r²SCAN+SOC run on BaHfP2 (R-3m) finished: volume = 24.5 Å^3/atom
DFT (LDA) run on TaTi5Fe4Cu2 (I4/mmm) (remark: doubtful: it includes the strain energy of another functional's geometry) finished: formation energy = -0.32 eV/atom
DFT-HSE06 run on In₅AlAs₂P₄ (P1, no. 1), (010) biaxial strain, ε = +1% finished: longest As bond length in the first coordination shell = 2.661 Å, strain perpendicular to the (010) plane = -0.829 %
SevenNet-0 (machine-learned potential) run on CoPtCu₂Al₄ (P4mm, no. 99) finished: c44 = 31.82 GPa, Hill-averaged Poisson ratio = 0.436, v_L (polycrystal) = 4.606 km s⁻¹, polycrystalline transverse sound velocity = 1.550 km s⁻¹, Debye temperature Θ_D from the average sound velocity = 221.8 K